As₂BiSn₄ (P1); HSE; density of states within about 0.4 eV of the Fermi level 0.127 states/eV per atom
MgSnS2 (P4/mmm); GGA-PBEsol; density of states within about 0.4 eV of the Fermi level 0.081 states/eV per atom; energy relative to the Pmmm order 40.05 meV/atom